DFT results

When PF3 [#40] (biaxial ε∥ = +1.5%, (100) plane) is calculated with HSE06+D3, the electron effective mass m* is 1.79 m0.